crystal; space group; case; theory; remark; result; measured
SnSi2GeO8; Pmmm; -; LDA; doubtful: it includes the strain energy of another functional's geometry; formation energy from the elements -2.4 eV/atom; -
rock-salt NbC; Fm-3m; (001) surface, 8.9 Å film; r2SCAN; -; surface energy per unit area 1.5 J/m²; NbC (Fm-3m): mean surface energy 2.35 J/m²
anatase-type ZrO2(110) slab; -; d_slab = 7.1 Å; PW91; -; ionization energy 6.0 eV; -
H1 Si3; -; sheet; HSE06; -; calculated band gap 1.8 eV; -
ordered Ga0.5Al0.5As(11-20) slab; P3m1; d_slab = 10.0 Å; HSE06@PBE; -; calculated minimum direct energy gap 2.161 eV; -
Li1 Mg1 P1(10-10) slab; P-62m; d_slab = 11.3 Å; LAK; -; conduction band minimum below the vacuum level 2.8 eV; -
Al1 Cu4(10-11) slab; R-3m; d_slab = 9.2 Å; revPBE; doubtful; DOS at EF 0.348 states/eV per atom; -
Hf2 S6 Zr1; R-3; sheet, number of layers: 1; optB86b-vdW; -; calculated band gap 1.1 eV; -
hexagonal ZnS(10-10) slab; -; d_slab = 13.3 Å; PBEsol; -; ionization energy 6.0 eV; ZnS (phase not stated): ionisation energy 7.6 eV
Mo1 N1; -; (11-20) film, approximately 7 Å thick; PBE; -; "cell length a 2.852 Å; b-axis length 4.977 Å; mean NN distance 2.122 Å; geometric thickness (center to center of the outermost atoms) 5.613 Å"; -
Mo2 O1 P2; R-3m; -; PBE; -; calculated band gap 0.0 eV; -
rocksalt AgCl(001) slab; Fm-3m; d_slab = 11.2 Å; MACE-MPA-0+D3(BJ) (machine-learned potential); -; surface energy per unit area 0.4 J/m²; -
Au1 In2(100) slab; P4/nmm; d_slab = 7.1 Å; r2SCAN+rVV10; -; work function Φ 4.0 eV; -
O4 Ru1 W1(100) slab; Cmmm; d_slab = 6.8 Å; PW91; -; near-Fermi-level density of states (DOS, window half-width ≈ 0.2 eV) 0.673 states/eV per atom; -
In1 S1; P6_3/mmc; -; PBE+D3(BJ); -; "cell length a 3.868 Å; unit cell dimension c 16.20 Å"; -
InAlN2; Pna21; (010) surface, 10.0 Å film; HSE06@PBE; -; conduction band minimum below the vacuum level 4.0 eV; -